- monoclinic Zr$_{3}$InN (space group C2/m, monoclinic): r2SCAN meta-GGA average interband contribution to Im(ε) in the 800–2500 nm range 31
- orthorhombic LaY$_{3}$Te$_{4}$ (space group Cmmm, orthorhombic): r2SCAN+rVV10 (remark: metallic, and in good metals electrons carry most of the heat) bulk/shear modulus ratio 2.63, longitudinal sound velocity 3.98 km s⁻¹, transverse speed of sound 2.00 km s⁻¹, average elastic wave velocity v$_{m}$ 2.24 km s⁻¹, θ$_{D}$ 215 K, minimum lattice thermal conductivity 0.46 W/mK
- Mn2Al5 (space group C2/m): r2SCAN meta-GGA (remark: metallic, and in good metals electrons carry most of the heat) bulk/shear modulus ratio 1.30, longitudinal sound velocity 6.76 km s⁻¹, transverse speed of sound 4.17 km s⁻¹, average elastic wave velocity v$_{m}$ 4.60 km s⁻¹, θ$_{D}$ 561 K, minimum lattice thermal conductivity 1.4 W/mK
- triclinic C$_{12}$H$_{12}$N$_{2}$O$_{5}$S (space group P$\bar{1}$, triclinic): r2SCAN+rVV10 m$_{h}$* (7° from a) 2.9 mₑ, effective hole mass along a direction tilted 10° from the c axis 14 mₑ, hole effective mass at 11° from the normal to the ac plane 21 mₑ